First-principles data

[r²SCAN+rVV10] a-Ta3N5, reaction Ta-N + HBr → Ta-Br + H-N of one molecule with one Ta-N bond, at one 2 Å bond picked for a low transition state, with the attacked Ta bonded to 5 N, and the leaving N to 3 Ta at angles of 113° and 137° to the bond, in the product (remark: a learned potential made the glass; other bonds change too; the molecule splits at another bond first; the attacked bond doesn't fully break): Bader charge of the attacked Ta = 2.55 e, Bader charge of the leaving N = -1.56 e, Bader charge of the molecule's Br = -0.54 e, Bader charge of the transferred H = 0.46 e